DFT results

At the B2GP-PLYP-D3(BJ)//ωB97X-D3(BJ) level, the electron-induced heterolytic cleavage C2F5Cl → CF3CFCl⁺ + F⁻ in the gas phase (parent molecule: chloropentafluoroethane) (remark: not checked against measurements) shows a thermodynamic threshold energy at 0 K of 10.45 eV.
At the r2SCAN-D4//ωB97X-D3(BJ) level, Ir(NH2)⁺ formation from gas-phase IrCl(NH2) (e⁻ + IrCl(NH2) → Ir(NH2)⁺ + Cl + 2e⁻) (remark: not checked against measurements; a ground state's spin is unsure) shows a thermodynamic threshold energy at 0 K of 12.16 eV.
At the B2GP-PLYP-D3(BJ)//ωB97X-D3(BJ) level, the reaction SiF2Cl(g) + e⁻ → SiFCl⁻(g) + F(g) (remark: not checked against measurements) shows a thermodynamic threshold energy at 0 K of 3.85 eV.
According to PBE0-D3(BJ)//ωB97X-D3(BJ), TaCl4⁻ formation through loss of neutral SiH3 in DEA to gaseous Ta(SiH3)Cl4 (remark: not checked against measurements; a ground state's spin is unsure) has a thermodynamic threshold energy at 0 K of 0.10 eV.
According to B2GP-PLYP-D3(BJ)//ωB97X-D3(BJ), the gas-phase ion-pair formation e⁻ + AlMe2(NHtBu) → AlMe(NHtBu)⁺ + CH3⁻ + e⁻ (remark: not checked against measurements) has a thermodynamic threshold energy at 0 K of 9.36 eV.
According to r2SCAN-D4//ωB97X-D3(BJ), the gas-phase dissociative ionization e⁻ + SbH2(iPr) → SbH(iPr)⁺ (rearranged) + H + 2 e⁻ (remark: not checked against measurements) has a thermodynamic threshold energy at 0 K of 10.37 eV.
According to CCSD(T)//ωB97X-D3(BJ), the gas-phase dissociative electron attachment e⁻ + SbH(NHMe)2 → SbH(NHMe)⁻ + NHMe (remark: not checked against measurements) has a thermodynamic threshold energy at 0 K of 1.37 eV.
According to B2GP-PLYP-D3(BJ)//ωB97X-D3(BJ), the gas-phase dissociative electron attachment e⁻ + FeCp(NH2) → FeCp + NH2⁻ (remark: not checked against measurements; a ground state's spin is unsure) has a thermodynamic threshold energy at 0 K of 2.95 eV.
At the B2GP-PLYP-D3(BJ)//ωB97X-D3(BJ) level, the gas-phase ion-pair formation e⁻ + SiCpH2 → SiH2⁺ + Cp⁻ + e⁻ (remark: not checked against measurements) shows a thermodynamic threshold energy at 0 K of 9.19 eV.
According to PBE0-D3(BJ)//ωB97X-D3(BJ), the gas-phase EI fragmentation pathway SbOBr2 + e⁻ → SbBr2 + O⁺ + 2e⁻ (remark: not checked against measurements) has a thermodynamic threshold energy at 0 K of 16.72 eV.
At the r2SCAN-D4//ωB97X-D3(BJ) level, the gas-phase dissociative ionization e⁻ + Ni(dmamp) → Ni + dmamp⁺ (rearranged) + 2 e⁻ (dmamp: 1-dimethylamino-2-methyl-2-propoxo) (remark: not checked against measurements; the double hybrid and the other functionals disagree; an electronic state is unsure) shows a thermodynamic threshold energy at 0 K of 8.56 eV.
According to ωB97M-V//ωB97X-D3(BJ), the gas-phase dissociative ionization e⁻ + SnH(NMe2)2 → SnH(NMe2) + NMe2⁺ + 2 e⁻ (remark: not checked against measurements; a ground state's spin is unsure; the ion is taken intact, though it has a lower isomer) has a thermodynamic threshold energy at 0 K of 9.79 eV.
According to B2GP-PLYP-D3(BJ)//ωB97X-D3(BJ), the gas-phase dissociative ionization e⁻ + ZnCl2(NHMe2) → ZnCl2 + HNMe2⁺ + 2 e⁻ (remark: not checked against measurements) has a thermodynamic threshold energy at 0 K of 9.28 eV.
At the PBE0-D3(BJ)//ωB97X-D3(BJ) level, the gas-phase EI fragmentation pathway MoCl5(AsH3) + e⁻ → MoCl4(AsH3) + Cl⁺ + 2e⁻ (remark: not checked against measurements) shows a thermodynamic threshold energy at 0 K of 14.78 eV.
At the r2SCAN-D4//ωB97X-D3(BJ) level, electron-impact ion-pair formation from gas-phase TaCl5(PH3) producing TaCl5⁻ and PH3⁺ (remark: not checked against measurements) shows a thermodynamic threshold energy at 0 K of 7.92 eV.
At the r2SCAN-D4//ωB97X-D3(BJ) level, the gas-phase ion-pair formation e⁻ + GaMe(NH3) → Ga(NH3)⁺ + CH3⁻ + e⁻ (remark: not checked against measurements) shows a thermodynamic threshold energy at 0 K of 7.67 eV.